Calculated properties

MnAu3 (space group P63/mmc) | DFT-r2SCAN | states at the Fermi level: 0.36 per eV per atom
FrSr2Ta3O10 (space group P4/mmm) | DFT-r2SCAN | volume: 15.1 Å³ per atom
Cs2Np2SeS3 (space group P3m1) | r²SCAN+rVV10 | magnetisation: 0.37 T
Co(OH)Cl (space group P63mc) | r²SCAN+U+rVV10 | electron density of states mass: 16 m_e | effective density of conduction states at 300 K: 1.6e+21 per cm³ | distance to the next conduction band of its spin: 0.46 eV | hole mass: 2.6 m_e | hole density of states mass: 5.5 m_e | effective density of valence states at 300 K: 3.2e+20 per cm³
Ag3Au2In (space group C2/c) | DFT-r2SCAN | permittivity at 633 nm (ε1): -12 | permittivity at 633 nm (ε2): 9.1
Li3Mn4PaO12 (space group Im-3) | r²SCAN+U | other spins edge below the valence band top: 0.21 eV | other spins edge above the conduction band bottom: 0.61 eV
Ca3Zn4Sn4 (space group Immm) | DFT-r2SCAN | mean Bader charge (Ca): 1.37 e | mean Bader charge (Zn): -0.10 e | mean Bader charge (Sn): -0.92 e
Cd4BeS5 (space group I-4) | r²SCAN shifted to the HSE06 gap | refractive index at 589 nm (across c): 2.43 | refractive index at 589 nm (along c): 2.44
Sb4Te2Se (space group R-3m), 121Sb nuclear gamma resonance (NGR) spectrum | r²SCAN+rVV10 | mean isomer shift against InSb: -4.59 mm/s
NaHgF4 (space group C2/m) | DFT-r2SCAN | electron density of states mass: 11 m_e | effective density of conduction states at 300 K: 9.6e+20 per cm³ | distance to the next conduction band of its spin: 3.05 eV | hole mass: 15 m_e | hole density of states mass: 19 m_e | effective density of valence states at 300 K: 2.1e+21 per cm³
BaCaVF6 (space group P-31c) | r²SCAN+U | elastic constant (C11): 82.4 GPa | elastic constant (C12): 51.5 GPa | elastic constant (C13): 48.9 GPa | elastic constant (C33): 62.1 GPa | elastic constant (C44): 30.0 GPa | elastic constant (C15): 7.5 GPa
MgPd2Sb (space group P4/mmm) | DFT-r2SCAN | states at the Fermi level per eV per atom of its element (Pd 4d): 0.22 | states at the Fermi level per eV per atom of its element (Sb 5s): 0.097 | states at the Fermi level per eV per atom of its element (Sb 5p): 0.47
Np2H2BrCl3 (space group Pm) | DFT-HSE06 | calculated least direct gap: 3.37 eV
BaPO3F (space group P21/c) | DFT-r2SCAN | electron effective mass: 0.50 electron masses
Ti4Co3Ir (space group R-3m) | DFT-r2SCAN | resistivity times mean free path along worst axis: 14.0 ×10⁻¹⁶ Ω m² | spin polarisation of current: 28 %
TiNb3(PO4)6 (space group P1) | r²SCAN+U | calculated least direct gap: 0.46 eV